* monoclinic (P21/c) Hf0.5Zr0.5O2 with La on 6.25% and Y on 6.25% of cation sites and compensating vacancies on 3.12% of O sites, stress-free, one quasi-random Hf14Zr14La2Y2O62 cell: r2SCAN+rVV10 theoretical density 7.645 g/cm^3, effective polar vibrational mode frequency 324 cm-1
* solid Co(C13H19N2)2 (C13H19N2 has SMILES CC(C)N=c1cccccc1[N-]C(C)C), molecular crystal, space group P-1, 2 formula units per primitive cell: rev-vdW-DF2 crystal density 1.288 g/cm^3
* solid Mo(C13H28N3)(NtBu)2Cl (C13H28N3 has SMILES CC(C)N=C([N-]C(C)C)N(C(C)C)C(C)C), molecular crystal, space group P-1, 2 formula units per primitive cell, hypothetical packing copied from the W analogue: rev-vdW-DF2 crystal density 1.240 g/cm^3
* polar orthorhombic HfO2 (space group Pca2_1) with 6.25% of the cations replaced by Al and 3.12% by W, stress-free, one quasi-random Hf29Al2WO64 cell: r2SCAN+rVV10 theoretical density 10.192 g/cm^3, effective polar vibrational mode frequency 302 cm-1
* Cu in Fm-3m, random substitution of copper by iridium, 2.9 per 100 lattice sites: PBEsol calculated density 9.79 g/cm^3, volume change relative to the perfect crystal with the same number of lattice sites (uncertainty at least 0.5 percentage points) 1.3 %
* Rh in Fm-3m, randomly placed Hf atoms on Rh sites, 2.9 per 100 lattice sites: PBEsol calculated density 12.8 g/cm^3, volume change relative to the perfect crystal with the same number of lattice sites (uncertainty at least 0.5 percentage points) 1.2 %
* Ta in Im-3m, random substitution of tantalum by tungsten, 12.0 per 100 lattice sites: PBEsol calculated density 17.5 g/cm^3, volume change relative to the perfect crystal with the same number of lattice sites (uncertainty at least 0.5 percentage points) -1.6 %
* TiSi2 in Fddd, random substitution of titanium by molybdenum, 11.9 per 100 lattice sites, or 36% of the Ti sites: PBEsol calculated density 4.95 g/cm^3, volume change relative to the perfect crystal with the same number of lattice sites (uncertainty at least 0.5 percentage points) -1.6 %